{"compound": "Sr2ScNbO6", "space_group": "Amm2", "system": "+1.5% (010) biaxial strain", "method": "DFT (PBEsol)", "E(ε) − E(0) [meV per atom]": 4.584, "average in-plane normal stress (+ tensile, − compressive) [GPa]": 3.841}
{"compound": "ordered W0.5Mo0.5Co3", "space_group": "P-6m2", "system": "+2% uniaxial strain parallel to [11-20]", "method": "MACE-MPA-0 (machine-learned potential)", "E(ε) − E(0) [meV per atom]": 5.188, "tension-positive uniaxial stress [GPa]": 6.982}